## Ca2Rh4SnSb3 in P-4m2
DFT-r2SCAN results
shear modulus: 31.0 GPa
Young's modulus: 84.9 GPa
Poisson ratio: 0.37
density: 7.69 g/cm³
hydrostatic bulk modulus: 108 GPa
universal anisotropy index: 0.12

## W2Ni6Ru in C2/m
DFT-r2SCAN results
electrons per atom (filled shells, W 5d): 5.0
band centre from the Fermi level (filled shells, W 5d): -3.63 eV
electrons per atom (filled shells, Ni 3d): 8.8
band centre from the Fermi level (filled shells, Ni 3d): -2.16 eV
electrons per atom (filled shells, Ru 4d): 7.4
band centre from the Fermi level (filled shells, Ru 4d): -3.46 eV

## AgNi2AuO4 in P-6m2
r2SCAN+U results
colour CIELAB (L*): 50
colour CIELAB (a*): 14
colour CIELAB (b*): -4
colour CIELAB (C*): 15

## RbKThCl6 in P-31c
r2SCAN+rVV10 results
field gradient Vzz (Rb): 2.15 ×10²¹ V/m²
field gradient's asymmetry (Rb): 0.00
quadrupole coupling size (Rb): 6.95 MHz
highest NQR line (Rb): 3.48 MHz
field gradient Vzz (K): 0.79 ×10²¹ V/m²
field gradient's asymmetry (K): 0.00